With r2SCAN+rVV10, we obtain for V_S near the interface of amorphous HfO2 deposited on monolayer WS2 (at a depth of 1.5 Å in single-layer WS2 from interface 1) (remark: one site in one model; one charge is only metastable; the same calculation in HSE06 missed its lab check) a defect level (-1/-2) above the valence band edge of monolayer WS2 of 1.92 eV.